r2SCAN gives the (001) surface of LaIrGe (space group I41md) (ending in Ir over Ge) a work function of 4.71 eV.

r2SCAN with HSE06 band edges gives Co on Zn's site in Zn2AlO2N (space group Cmc21) (remark: further charges may be stable) a unpaired electrons (charge +2) of 5, a unpaired electrons (charge +1) of 4 and a unpaired electrons (charge 0) of 3.

r2SCAN+rVV10 predicts that YAgP₂Se₆ (space group P3̄1c) has a layer thickness between outermost nuclei of 3.58 Å, a layer strain when freed of 0.0 %, a layer spacing in the crystal of 6.75 Å and a shortest contact between layers of 3.83 Å.

r2SCAN gives antiperovskite Ti₃AlC(100) surface (TiAl termination above Ti₂C) a work function of 3.71 eV.

HSE06 gives He migration by the interstitial mechanism in GaAs (zinc-blende, charge 0) a migration barrier (in all three dimensions) of 0.67 eV.

r2SCAN gives stannite Cu₂CdGeSe₄(101) surface (space group I4̄2m) (half a layer of Cd termination above Se) a surface energy of 0.52 J/m².

r2SCAN predicts that strontium dissolved at low concentration in HoMn₄Al₈ (space group I4/mmm) (remark: it replaces Ho) has a heat of solution at saturation of 0.74 eV and a change of volume of 10.7 Å³ per solute atom.

HSE06 predicts that Ba₃Ge₂B₆O₁₆(011) surface (space group P1̄) (O termination above O and B, from the bulk band edges) has an ionization energy of 7.60 eV.

r2SCAN with HSE06 band edges predicts that O vacancy in CaWO4 (space group I41/a) (remark: further charges may be stable) has a unpaired electrons (charge +2) of 0.00, a unpaired electrons (charge +1) of 1 and a unpaired electrons (charge 0) of 0.00.

r2SCAN with HSE06 band edges predicts that V_Sn in Ag₂MgSnS₄ (space group I4̄) (growth conditions giving the lowest defect formation energy) has a formation energy with Fermi level in mid gap of 2.71 eV.

r2SCAN with HSE06 band edges gives F_O in RbSmO₂ (space group R3̄m) (growth conditions giving the lowest defect formation energy) (remark: further charges may be stable) a formation energy with Fermi level in mid gap of -0.18 eV.

r2SCAN with HSE06 band edges predicts that V_Nb in T-YNbO₄ has a transition level above valence band (0/-1) of 2.10 eV, a transition level below conduction band (0/-1) of 3.36 eV, a transition level above valence band (-1/-2) of 2.28 eV and a transition level below conduction band (-1/-2) of 3.18 eV.